First-principles data

GGA-PBEsol gives the band of the antisymmetric Si-O stretch of O bonded to two Si (the lower in wavenumber of 2 such; one mode per cell) at the reacting site after the step O-H* + O-SiMe2(NMe2)* → (O)2SiMe2* + HNMe2 (earlier: SiMe2(NMe2)2 binds at O-H and loses NMe2 as HNMe2) on a-SiO$_2$ with 4.1 surface OH sites per nm² (cell area 1.5 nm²) (remark: one small patch, and a learned potential made the glass; the product may have lower forms) a mean bond length ⟨r⟩ of the stretching bonds of 1.662 Å.